DFT results

Task: estimate the HSE06 on r2SCAN geometries result for an O atom (bonded to 1 Ga and 3 Zn; 3.46 Å from the defect) at interstitial H (charge -1; as a hydroxyl; nearest metals Ga at 2.4 Å, Zn at 2.6 Å, In at 2.9 Å, Zn at 3.0 Å and Zn at 3.0 Å) in amorphous multicomponent oxide with In, Ga and Zn cations in a mole ratio of 1:3:2 (remark: such values missed their lab check; a learned potential made the glass; metals trap two of the electrons, and in HSE06 such forms are almost never as stable as charge +1; includes a lasting rearrangement of the glass).
Answer: ¹⁷O quadrupole coupling constant (C_Q) 2.38 MHz